HSE06 predicts that PbHg3S4 (space group P-43m) (remark: doubtful: the cell and its end members may not have kept one structure) has a formation energy referenced to the F-43m phases of HgS and PbS of 23.33 meV/atom.